Simulation summary

When the reaction Hf* + F* + Ga(NMe2)3(g) → Hf(NMe2)* + GaF(NMe2)2(g) at a top Hf atom (originally bonded to 5 F and 1 O) on amorphous HfO2 film surface carrying 6.7 fluorine atoms per nm² (surface area of 1.19 nm² per cell) is calculated with r2SCAN+rVV10 (remark: not checked against measurements; one patch of a glass that a learned potential made; the surface is metastable, as it has a lower form), the reaction energy of the ligand's uptake is 0.04 eV.

When an unsupported (110) film with a thickness of 0.99 nm, made of CuAl2 (copper dialuminide) [I4/mcm] (9 atomic planes, both surfaces truncated at the Al plane 1.35 Å above the next Al plane, ordered array of 4.9 O adatoms per nm² on the upper surface) is calculated with r²SCAN, the z(O) − z(highest film atom) is 1.03 Å and the minimum distance between adsorbed O and its nearest Al neighbor is 1.72 Å.

We ran rev-vdW-DF2//r2SCAN+rVV10 on the etch step *IrO2 + *O → IrO3(g) (the Ir is an adatom, and takes O from the terrace) on Ir(111) with 1.0 O per nm² on its terrace (1.02 nm² cell) (remark: not checked against measurements; the open-shell product is less sure) and found that its reaction energy including product desorption is 3.66 eV and its desorption energy of the gaseous reaction product is 2.75 eV.

When Ta [Im-3m] (in shear on (123) along [11-1], other stresses relaxed) is calculated with PBEsol, the shear stress based on instantaneous area at a shear strain γ of 21% is 9.69 GPa, the shear stress based on instantaneous area at a shear strain γ of 23.6% is 10.1 GPa, the shear stress based on instantaneous area at a shear strain γ of 24.5% is 10.1 GPa, the shear stress based on instantaneous area at a shear strain γ of 25.4% is 9.93 GPa and the shear stress based on instantaneous area at a shear strain γ of 26.2% is 9.45 GPa.

When SiHMe(OEt)2 adsorbed on α-cristobalite SiO2(101) with 4.9 single silanols per nm² (molecularly adsorbed at 0.61 per nm²) is calculated with r2SCAN+rVV10, the shortest hydrogen bond donated by surface O-H groups, H···O distance is 1.76 Å, the largest Δd(C-O) on adsorption is 0.021 Å, the largest Δd(Si-C) on adsorption is -0.013 Å and the largest Δd(Si-O) on adsorption is 0.012 Å.

When gaseous PCl(NEtMe) (name: chloro(ethylmethylamido)phosphorus) is calculated with ωB97M-V//ωB97X-D3(BJ) (remark: not checked against measurements), the EA (adiabatic) is 1.27 eV.

When Si at the hcp Ru Σ7 (21-30)[0001] symmetric tilt GB (Ru-site substitution at the loosest site, GB area per solute 0.61 nm²) is calculated with r²SCAN (remark: this method missed its lab check), the segregation energy from substitutional solution in bulk ruthenium (negative when the solute is bound) is -0.22 eV.

We ran r2SCAN+rVV10 on r2SCAN geometries on an interstitial La in organosilicate glass (SiCOH) where methyl groups number one-third of the Si atoms (εF = Eg/2, referenced to the VBM) (remark: not checked against measurements; the glass is a bond-switching model; a higher charge may be more stable) and found that its preferred charge state is 1 e.

We ran B3LYP-D4/C-PCM on the third intermediate in the aqueous cleavage of the Si-N bond of Si(OSiH3)2(NH2)-NHSiH3 (a cluster model of silicon oxynitride) by water (helped by H3PO4) (3 further explicit waters, etchant at 1 mol/L, associative path; at this point: adduct) and found that its Si–N distance to the leaving group is 1.944 Å.

We ran PBEsol on w-Zn0.67Mg0.33O with 12.5% Al and 6.25% compensating vacancies on the cation sublattice (single-domain, fully relaxed Zn23Mg16Al6O48 supercell, one special quasi-random structure) (remark: the same calculation in r2SCAN+rVV10 missed its lab check) and found that its piezo coefficient d33 is 19.8 pm/V, its piezo coefficient d31 is -8.2 pm/V, its piezo coefficient d15 is -10.3 pm/V and its d33,f of a substrate-clamped film along the c axis is 10.41 pm/V.

We ran rev-vdW-DF2 on an ordered monolayer of the carboxylic acid C13H23F3O2 (R-COOH → RCOO* + H*, R = 12,12,12-trifluorododecyl, H* on a surface anion) on adsorbate-free α-Al2O3(0001) (molecular coverage 3.41 nm⁻², 2 per periodic cell) (remark: this kind of calculation missed its lab check; such changes were mostly too negative) and found that its vacuum level shift ΔE_vac on coating, excluding band bending is 0.46 eV.

We ran r2SCAN ΔSCF on r2SCAN+rVV10 geometries on an F atom (in C2F3O2, which has no bond to the surface; bonded to C; one of 3 alike) of reacted CF3COOH (split into C2F3O2 (with no bond to the surface) and H (on N)) on β-Si3N4(0001) with 6.0 NH2 and 6.0 NH per nm² (coverage 0.67 per nm²) (remark: its lab check passed, but had no case like this; other products may be lower) and found that its EB(F 1s) (adsorbate-free surface E_vac = 0, calibrated to one experimental line) is 692.05 eV.

We ran LAK on r2SCAN geometries on an In atom (bonded to 5 O; 3.97 Å from the defect) at an O vacancy (charge +2; the missing O was bonded to 2 In and 1 Ga; nearest metals In at 2.1 Å, In at 2.5 Å, Ga at 2.6 Å, Ga at 3.2 Å and Zn at 3.6 Å) in low-density amorphous InGaZnO4 (5.53 g/cm³) (remark: such values missed their lab check, which had only other elements; a learned potential made the glass; includes a lasting rearrangement of the glass; the sign means little, as η is near 1) and found that its ¹¹⁵In C_Q is 244 MHz.

When CH3N(CH)CH3* dissociation to CH3N(C)CH3* + H* on the CoAl(110) surface exposing both Al and Co is calculated with rev-vdW-DF2 (remark: not checked against measurements), the reaction energy E_rxn, non-interacting separate adsorbates is -1.17 eV.

We ran DD-RSH-CAM on Cd on W's site in 2H-WSe2 [P63/mmc] and found that its no-phonon line energy for electron trapping by the defect in charge state 0 is 1.09 eV, its lattice relaxation energy for electron capture by the 0 charge state is 0.06 eV, its Eem (radiative e⁻ capture, initial charge 0) is 1.03 eV and its free-to-bound emission linewidth at 300 K (electron capture in charge state 0) is 0.13 eV.

When HfBr4 adsorbed on Mo(110), with half a layer of O in threefold hollows (2×1) (coverage 0.89 per nm², intact) is calculated with r2SCAN+rVV10 (remark: partly dissociated, with a bond stretched by over 18%), the slab deformation energy is 0.76 eV, the deformation energy of the adsorbate is 2.87 eV, the interaction energy between the deformed adsorbate and the deformed surface is -6.81 eV, the nonlocal correlation contribution to the adsorption energy (dispersion) is -0.94 eV, the change in zero-point energy upon adsorption is 0.02 eV and the maximum adsorbate vibrational wavenumber (harmonic approximation) is 254 cm^-1.